First-principles data

crystal	symmetry	system	theory	remark	result	lab value
Y3Sc3SiSe3S2	P1	-	DFT (r2SCAN)	-	E_f -1.88 eV/atom	-
ZnHgGe2P3As	P1	-	SevenNet-l3i5+D3(BJ) (machine-learned potential)	-	K_0 73 GPa	-
Mg2CuInS4	I-42m, tetragonal	(100) surface plane, film thickness 5.6 Å	DFT-PBEsol	-	electron affinity χ 3.87 eV	-
MgHgZn2S4	I-42m, tetragonal	In substituting for Hg, sublattice concentration 1/4	AM05	doubtful: it includes the strain energy of another functional's geometry	substitution energy 0.53 eV	-
Sc3As2S	P-3m1, trigonal	(10-10) surface plane, film thickness 9.8 Å	r²SCAN+D3(BJ)	-	E_vac − E_F 3.93 eV	-
TaIrNiZn	I-4m2, tetragonal	-	DFT (LDA)	-	calculated band-gap energy 0.00 eV	-
BaSr4Ca8	C2/m	-	HSEsol	-	calculated band-gap energy 0.00 eV	-
GeSiO4	Pmmm	-	LAK	-	calculated band-gap energy 4.38 eV	-
Li2Ga22Ge3	P1, triclinic	closely spaced dopants	DFT-PBEsol	-	shortest Li–Li distance 2.938 angstrom	-
AgInTe2	P3m1, trigonal	(11-20) surface plane, film thickness 9.1 Å	MACE-MPA-0 (machine-learned potential)	-	E_surf 0.15 J/m2	-
WReS2Se2	Cm, monoclinic	2D sheet, 1-layer slab	rev-vdW-DF2	-	density of states within about 0.2 eV of the Fermi energy 0.451 states/eV per atom	-
In7GaAs7Sb	Cm	Zn substituting for In (site 1 of 5), 1 in 14	hybrid DFT (HSE06)	-	calculated widest DOS gap near the Fermi level E_F 0.310 eV; calculated E_LUMO − E_HOMO 0.000 eV	-
Ca4SnP	P4/mmm	(101) surface, 12.3 Å film	r²SCAN+SOC	doubtful: it includes the strain energy of another functional's geometry	E_surf 0.54 J/m2	-
LaPtGa2Al	Imm2, orthorhombic	-	BEEF-vdW	doubtful: it includes the strain energy of another functional's geometry	E_f -0.83 eV/atom	-
Mo2Rh5Co	Amm2, orthorhombic	-	hybrid DFT (HSE06)	-	density of states within about 0.4 eV of the Fermi energy 0.470 states/eV per atom; spin polarization ratio near the Fermi energy 9.99 %; largest local magnetic moment (spin contribution) 2.271 Bohr magnetons	-
MoCuAl4	P4/mmm	W substituting for Mo, 1 in 4	MACE-MPA-0 (machine-learned potential)	doubtful: it relaxed to a cell whose proportions differ from the given one's by over 8%	substitution energy 0.44 eV	-
Na5MoNO4	Cmcm, orthorhombic	Ge substituting for N, sublattice concentration 1/4	DFT-PBEsol	-	calculated widest DOS gap near the Fermi level E_F 0.900 eV; calculated E_LUMO − E_HOMO 0.000 eV	-
W3SnS7Se	P3m1, trigonal	As substituting for S (site 7 of 7), sublattice concentration 1/21	r²SCAN+rVV10	-	substitution energy 1.99 eV	-
Ta2MoMn	P4/mmm, tetragonal	(110) surface plane, film thickness 4.4 Å	DFT (r2SCAN)	-	density of states within about 0.2 eV of the Fermi energy 0.887 states/eV per atom; spin polarization ratio near the Fermi energy -41.02 %; largest local magnetic moment (spin contribution) 3.243 Bohr magnetons	-
MgCu2SiTeS3	Pmn21, orthorhombic	-	DFT-PBEsol	-	calculated band-gap energy 1.20 eV	-
HfTiS4	P21, monoclinic	-	DFT (LDA)	-	calculated band-gap energy 0.25 eV	-
TiSnS3Se	Pm	sheet, 1 layer	DFT (LDA)	doubtful: it includes the strain energy of another functional's geometry	E_f -0.84 eV/atom	-
IrRh2In4	R-3m, rhombohedral	(10-11) surface plane, film thickness 11.5 Å	hybrid DFT (HSE06)	-	calculated band-gap energy 0.00 eV	-
HgZnO2	R-3m, rhombohedral	(10-10) surface plane, film thickness 3.7 Å	DFT (r2SCAN)	-	mean NN distance 1.950 angstrom; slab thickness between the outermost nuclei 3.313 angstrom; minimum nearest-neighbour distance 1.933 angstrom	-
Pd3C	P6322, hexagonal	-	WC	-	density of states within about 0.4 eV of the Fermi energy 0.441 states/eV per atom	-
Ta5Pt	Cmmm, orthorhombic	(010) surface plane, film thickness 6.7 Å	r²SCAN+D3(BJ)-ATM	-	density of states within about 0.2 eV of the Fermi energy 1.146 states/eV per atom	-
Cd4Hg2Se5Te	Cm, monoclinic	neutral Cd vacancy (site 4 of 4), 36 atoms per supercell	DFT (r2SCAN)	-	mean outward displacement of first-shell atoms from the defect site -0.153 angstrom; maximum host-atom displacement Δr_max 0.239 angstrom	-
V2Mn3Al	P4/mmm, tetragonal	Re substituting for Mn (next to 6 Mn and 8 V), sublattice concentration 1/12	DFT-PBEsol	-	lattice parameter along the a axis 2.882 angstrom; cell parameter along the c axis 8.612 angstrom; average distance from the dopant site to its 14 nearest neighbors 2.673 angstrom; volumetric strain based on volume per atom 1.638 %	-
Ni3Cu2Al	P-3m1, trigonal	-	PET-OMat-S (machine-learned potential)	-	E_f -0.26 eV/atom	-
Li2WO4-IV	-	(001) surface plane, film thickness 12.5 Å	hybrid DFT (HSE06)	-	calculated band-gap energy 5.45 eV	bulk Li2WO4 (R-3): optical gap 3.5 eV (indirect allowed Tauc fit, UV-Vis Kubelka-Munk Tauc plot)
PdNi7	R-3m	-	EAM (force field)	-	K_0 171 GPa	-
Ra2SrPo3	P-3m1, trigonal	-	DFT-PBEsol	-	E_f -1.44 eV/atom	-